Calculated properties

Compound; Space group; Functional; Result
VMg3K4F12; Im-3m; r2SCAN+U; "shear modulus 47.3 GPa; Young's modulus 118 GPa; Poisson ratio 0.25; density 3.25 g/cm³; hydrostatic bulk modulus 77.9 GPa; universal anisotropy index 0.14"
Zr3B4; Immm; DFT-r2SCAN; hydrostatic bulk modulus 197 GPa
SnCs2Br4Cl2; C2/m; r2SCAN+rVV10; "mean Bader charge (Cs) 0.87 e; mean Bader charge (Sn) 1.92 e; mean Bader charge (Br) -0.59 e; mean Bader charge (Cl) -0.65 e"
ordered Mg0.75Zn0.25O; Pmmm; DFT-r2SCAN; "mean Bader charge (Mg) 1.75 e; mean Bader charge (Zn) 1.31 e; mean Bader charge (O) -1.64 e"
Zr2PdZn16; R3m; DFT-r2SCAN; volume 15 Å³/atom
Cr5NaSe8; C2/m; DFT-r2SCAN; electron effective mass 1.60 m_e
NiTlRbCl6; P312; r2SCAN+U+rVV10; electron effective mass 1.40 m_e
Pt9HfMg2; P4/mmm; DFT-r2SCAN; formation energy -0.8 eV/atom
AuIn2Ga2; P4/mbm; DFT-r2SCAN; "field gradient Vzz (In) 6.92 ×10²¹ V/m²; field gradient's asymmetry (In) 0.31; quadrupole coupling size (In) 129 MHz; highest NQR line (In) 21.3 MHz; field gradient Vzz (Ga) 7.33 ×10²¹ V/m²; field gradient's asymmetry (Ga) 0.23"
magnesium carbonate; P321; r2SCAN shifted to the HSE06 gap; "onset of direct absorption at 1 per μm 7.50 eV; calculated onset above band gap 0.52 eV; onset of direct absorption at 10 per μm 7.81 eV; direct absorption at 589 nm 0.00 per μm; efficiency of an ideal solar cell 0.5 μm thick by direct absorption 0.0 %"
ZnNiTb; P-62m; DFT-r2SCAN; "states at the Fermi level per eV per atom of its element (Tb 5d) 0.93; states at the Fermi level per eV per atom of its element (Ni 3d) 0.45; states at the Fermi level per eV per atom of its element (Zn 3d) 0.010"
Y3Ga9Al2; Immm; DFT-r2SCAN; "width of hyperbolic range 0.00 eV; mean interband ε2 from 800 to 2500 nm 66"
Cs2NaCmBr6; Fm-3m; r2SCAN+rVV10; "nearest neighbours (Cm–Br) 2.82 Å; nearest neighbours (Na–Br) 2.83 Å; nearest neighbours (Cs–Br) 4.00 Å"
K4NaF6; R-3c; DFT-r2SCAN; "plasma frequency 0.34 eV; rms Fermi velocity 0.27 ×10⁵ m/s; resistivity times mean free path 134 ×10⁻¹⁶ Ω m²; lowest plasma frequency 0.27 eV; highest plasma frequency 0.37 eV; resistivity times mean free path along best axis 122 ×10⁻¹⁶ Ω m²"
Hf3SiO8; P-43m; DFT-HSE06; "calculated least direct gap 6.07 eV; calculated band gap with spin-orbit coupling 6.03 eV; calculated least direct gap with spin-orbit coupling 6.06 eV"
ScBaF5; Immm; DFT-r2SCAN; "field gradient Vzz (Ba) 11.4 ×10²¹ V/m²; field gradient's asymmetry (Ba) 0.24; quadrupole coupling size (Ba) 65.3 MHz; highest NQR line (Ba) 33.0 MHz; field gradient Vzz (Sc) -4.24 ×10²¹ V/m²; field gradient's asymmetry (Sc) 0.80"